Simulation summary

Crystal; Space group; Case; Functional; Remark; Result
4H-CSi; #186; oxygen–carbon defect pair (O_C–C_Si), 4H polytype, charge 0, on the Si site with 4 C at 1.88 to 1.89 Å and the C site with 4 Si at 1.88 to 1.90 Å, atom: Si with 1 O at 1.83 Å and 3 C at 1.85 to 1.86 Å, 1.8 Å from the defect; PBEsol ΔSCF on r2SCAN geometries; "such values missed their lab check; the frozen core may make Si's shifts 10 to 20% too large"; "core-level Si 2p binding-energy shift (relative to the same site in the perfect crystal) 0.94 eV; core-level Si 2p binding-energy shift (relative to the mean over Si's sites in the perfect crystal) 0.96 eV"
rutile GeO2; P42/mnm; W on Ge's site, in its lowest form at each charge; DD-r2SCAN; not checked against measurements; "transition level above valence band (+1/0) 3.89 eV; pressure coefficient of the transition level's height above the valence band (+1/0) 9 meV/GPa; pressure coefficient of the transition level's depth below the conduction band (+1/0) 43 meV/GPa"
the reaction CH3C(CH)CH2* → CH2C(CH)CH2* + H* on Al/Rh-terminated RhAl(110); -; -; RPBE//rev-vdW-DF2; not checked against measurements; reaction energy (each species adsorbed separately) 0.57 eV
isolated system of one neutral hydrogen atom and one neutral rubidium atom; -; lowest-lying state found, unrestricted orbitals; scalar-relativistic r2SCAN; -; "net number of unpaired spins (0.25 Å apart) 0.00; net number of unpaired spins (0.3 Å apart) 0.00; net number of unpaired spins (0.35 Å apart) 0.00; net number of unpaired spins (0.4 Å apart) 0.00; net number of unpaired spins (0.45 Å apart) 0.00; net number of unpaired spins (0.5 Å apart) 0.00"
aluminum vacancy on the aluminum-terminated (111) face of OsAl in the CsCl structure; -; bulk-terminated, minimum-surface-energy termination; r2SCAN; "not checked against measurements; its lowest form is Os vacancy plus Os on Al's site; this ideal face wouldn't be stable in equilibrium; uses lower magnetic states in which it wasn't relaxed"; "Vineyard attempt frequency 18 THz; magnitude of the saddle's imaginary frequency 2.6 THz"
Al/Al(111), single adatom at an A-type step; -; -; PBEsol; the same calculation in r2SCAN+rVV10 missed its lab check on barriers; "hopping barrier on the upper terrace 0.025 eV; hopping barrier along the step's foot 0.352 eV; barrier for descending the step by a hop, from its upper edge 0.458 eV; Ehrlich-Schwoebel barrier by a hop (descent saddle less terrace saddle) 0.382 eV; barrier for descending the step by exchange, from its upper edge 0.035 eV; Ehrlich-Schwoebel barrier by exchange (descent saddle less terrace saddle) -0.040 eV"
gas-phase reaction AlH2(OtBu) → AlH2(OH) + Me2C=CH2; -; -; transition-state theory on ωB97M-V//PBE0-D3(BJ); not checked against measurements; "log10 of the high-pressure rate constant in s⁻¹ (200 °C) -13.8; log10 of the high-pressure rate constant in s⁻¹ (300 °C) -9.0; log10 of the high-pressure rate constant in s⁻¹ (400 °C) -5.5"
amorphous Si3N4 with 4.3 NH2 and 4.3 NH per nm²; -; "tetrakis(dimethylamido)hafnium adsorbed on a full inhibitor layer of CF3COOH (bound by CF3COOH + NH2* → C2O2F3* + NH3; 3.4 per nm²), less one molecule per cell,, 1.16 nm² cell"; transition-state theory on HSE06-D3(BJ)//r2SCAN+rVV10; "not checked against measurements; one patch of a glass that a learned potential made; the slab has a lower form; with estimated vibrations"; "Arrhenius activation energy of molecular desorption (250 °C) 0.64 eV; log10 of the rate constant of molecular desorption in s⁻¹ (150 °C) 11.4; log10 of the rate constant of molecular desorption in s⁻¹ (250 °C) 12.9"
(2×1)-reconstructed Si(100) surface with one Si–OH and one Si–H per dimer, all Si–OH on the same side of the row; -; "surface Si atom (bonded to O and 2 Si, and to N of the adsorbate; 1.4 Å below the adsorbate-free surface's top heavy atom) beside reacted Sn(NMe2)4 (split into C6H19N3Sn (with H from the slab, on Si) and C2H6N (on Si)), adsorbed at an areal density of 0.85/nm²"; r2SCAN on r2SCAN+rVV10 geometries; other products may be lower; "Bader charge of Si (ground state) 1.52 e; Bader charge of Si (with the core hole, counting its charge) 0.78 e"
W; Im-3m; interstitial F; PBEsol + defect scattering theory; spin-orbit coupling would change it; residual resistivity in the dilute limit 9.36 μΩ cm per at.%
gas-phase reaction Ru(thd)2(CO)2 + H2 → RuH(thd)(CO)2 + Hthd; -; thd: 2,2,6,6-tetramethyl-3,5-heptanedionato; PBE0-D3(BJ); "not checked against measurements; oxidative addition wasn't searched"; "activation enthalpy at 298 K (one step, from separated reactants) 148.5 kJ/mol; activation entropy at 298 K and 1 bar (one step, from separated reactants) -104 J/(mol K)"
gas-phase dissociation GeMe3(vinyl) → GeMe2(vinyl) + CH3; -; -; CCSD(T)//ωB97X-D3(BJ); not checked against measurements; bond dissociation energy at 0 K 3.42 eV
the reaction CCCHCCC* → CCHCC* + C2* on Al/Ir-terminated IrAl(110); -; -; rev-vdW-DF2; this method missed its lab check; activation barrier from the adsorbed reactant 1.44 eV
polar orthorhombic (Pca21) Hf0.5Zr0.5O2 with Ga on 6.25% of the cation sites and compensating vacancies on 1.56% of the O sites; -; clamped to the polar phase's (111) plane at +2% biaxial strain, in its own lowest orientation, one quasi-random Hf15Zr15Ga2O63 cell; HSE06 on r2SCAN+rVV10 geometries; not checked against measurements; calculated band gap (counting any defect levels) 5.06 eV
third intermediate in the aqueous cleavage of the Si-N bond of Si(NHSiH3)2F-NHSiH3 (a cluster model of silicon nitride) by HF with HCl; -; "3 further explicit waters, etchant at 1 mol/L, its parts already together, associative path; at this point: adduct"; B3LYP-D4/C-PCM; -; "Si-N distance (bond to the leaving group) 1.962 Å; Si-O distance (new bond) 1.868 Å; angle between the new bond and the bond to the leaving group 88 degrees"
AuCd-type MoPt; -; r2SCAN-relaxed structure, b < a < c; LAK + Boltzmann transport with a constant mean free path; "the same calculation in r2SCAN missed its lab check; so anisotropic that a polycrystal's value can lie far from the mean"; "apparent carrier density from the size of the mean Hall coefficient at 295 K 3.35 ×10²² cm⁻³; Hall mobility at 295 K per nm of mean free path 1.75 cm²/(V s)"
electron-impact dissociative attachment of WCl2 gas forming WCl and Cl⁻; -; -; r2SCAN-D4//ωB97X-D3(BJ); "not checked against measurements; a ground state's spin is unsure"; thermochemical threshold energy at 0 K 0.98 eV
amorphous In-Ga-Zn-O (In:Ga:Zn = 1:1:2); -; "O atom (bonded to 2 In, 1 Ga and 1 Zn; 2.78 Å from the defect) at an O vacancy holding one H (charge +1; as H on metal; the missing O was bonded to 1 In, 1 Ga and 2 Zn; nearest metals Zn at 1.6 Å, In at 2.0 Å, Ga at 2.5 Å, Zn at 3.1 Å and Zn at 3.3 Å)"; HSE06 on r2SCAN geometries; "such values missed their lab check; a learned potential made the glass; includes a lasting rearrangement of the glass"; quadrupole coupling C_Q of ¹⁷O 3.90 MHz
OH-terminated α-cristobalite SiO2(101) (single silanols, 4.9 OH/nm²); -; "reaction O-[C3H9Si]* + MoO2Cl2 → O-MoOCl2(O[C3H9Si])* at a full inhibitor layer of (dimethylamino)trimethylsilane (bound by SiMe3(NMe2) + H* → SiC3H9* + C2H7N; 2.5 per nm²), less one molecule per cell,, cell footprint 1.63 nm²"; r2SCAN+rVV10; -; "Bader charge of the reacting Si atom at the transition state 2.99 e; Bader charge of the reacting Mo atom at the transition state 2.58 e"
gaseous Ir(MeCp)(C4H6); -; name: (butadiene)(methylcyclopentadienyl)iridium; r2SCAN-D4//ωB97X-D3(BJ); not checked against measurements; "vertical ionization energy 7.07 eV; adiabatic ionization energy 6.63 eV"
cyclo[C(CH2CH3)(O)CCCHCHCH](ads) on Mo(321); -; -; optB88-vdW//rev-vdW-DF2; the same calculation in rev-vdW-DF2 missed its lab check; formation energy (against CH4(g), H2O(g) and H2(g)) 5.18 eV
ZrO2(-111) (monoclinic, clean surface); -; ordered monolayer of the carboxylic acid C3H6O2 (R-COOH → RCOO* + H*, R = ethyl, H* on a surface anion), surface density 2.25 molecules per nm², 1 in each cell; rev-vdW-DF2; not checked against measurements; "reaction energy per molecule (from the uncoated surface and the gas, negative if favourable) -2.44 eV; reaction energy per area (from the uncoated surface and the gas, negative if favourable) -5.5 eV/nm²"
gas-phase ion-pair formation e⁻ + Mo(NMe2) → Mo⁺ + NMe2⁻ + e⁻; -; -; r2SCAN-D4//ωB97X-D3(BJ); not checked against measurements; thermochemical threshold energy at 0 K 9.14 eV
gaseous Ta(NMe2); -; name: (dimethylamido)tantalum; ωB97M-V//ωB97X-D3(BJ); -; change in the anion's energy on relaxing from the neutral's geometry -0.06 eV
2H-MoSe2; -; bromine on the selenium site (Br_Se); DD-RSH-CAM; "a charge may not be stable; this method missed its lab check"; "transition level above valence band (0/-1) 1.31 eV; transition level below conduction band (0/-1) 0.08 eV"
polar orthorhombic HfO2 with both Sn substitution (6.25% of cation sites) and uncompensated O-site vacancies (3.12% of O sites); -; fully relaxed at zero stress, one Hf30Sn2O62 special quasirandom structure, uniform switching path that exchanges the polar and spacer layers; PBEsol; "the same calculation in r2SCAN+rVV10 missed its lab check; another path to the same state is lower; real films switch at far lower fields"; "intrinsic coercive field from the path's steepest slope (forward) 14.5 MV/cm; intrinsic coercive field from the path's steepest slope (backward) 9.3 MV/cm"
gaseous Pt(CO)3(CNMe); -; CNMe: methyl isocyanide; PBE0-D3(BJ); -; "shortest Pt-C distance (centre to ligand) 1.935 Å; longest Pt-C distance (centre to ligand) 2.012 Å; intrinsic atomic orbital charge on the central Pt 0.85 e; Bader charge on the central Pt 0.33 e"
bare Cu(111) slab; -; "reaction Hf(NEtMe)4 → C12H31HfN4* + H* (by C-H scission; Hf(NEtMe)4 = tetrakis(ethylmethylamido)hafnium) at a full inhibitor layer of acetic acid (bound by AcOH → C2H3O2* + ½ H2; 6.7 per nm²), less one molecule per cell,, cell footprint 1.48 nm²"; optB88-vdW//r2SCAN+rVV10; "not checked against measurements; a product has no bond to the surface, and might desorb; the inhibitors move aside, over an unknown barrier"; reaction energy (from the separated reactants to the adsorbed products) -0.22 eV
amorphous phase of Si4O5N2; -; reaction Si-N + NH3 → Si-NH2 + H-N of one molecule with one Si-N bond, attack on Si bonded to 4 N, cleaving one typical 1.71 Å bond to N that links 3 Si, at 113° and 129° to that bond; PBE0-D3(BJ) on r2SCAN+rVV10 geometries; "the same calculation in r2SCAN+rVV10 missed its lab check on reaction energies; a learned potential made the glass; other bonds change too; the attacked bond doesn't fully break"; reaction energy (from the free gas and the empty glass, negative if favourable) 1.94 eV
oxygen vacancy near the a-Hf0.5Zr0.5O2/a-SiO2 interface; -; 0.3 Å into the amorphous Hf0.5Zr0.5O2 from interface 1, total charge +1, reaction: H in the O vacancy → the vacancy + H on a nearby anion; HISS; "one path at one site in one model; an end point may not be fully relaxed; the products have a lower arrangement; not checked against measurements"; "reverse barrier 0.13 eV; reaction energy (final less initial state) 2.20 eV"
gas-phase dissociative ionization e⁻ + Nb(OMe) → Nb + OCH3⁺ (rearranged) + 2 e⁻; -; -; ωB97M-V//ωB97X-D3(BJ); not checked against measurements; thermochemical threshold energy at 0 K 11.31 eV
isolated system of one neutral antimony atom and one neutral platinum atom; -; lowest-lying state found, unrestricted orbitals; scalar-relativistic r2SCAN; -; "net number of unpaired spins (1.6 Å apart) 1; net number of unpaired spins (1.8 Å apart) 1; net number of unpaired spins (2 Å apart) 1; net number of unpaired spins (2.2 Å apart) 1"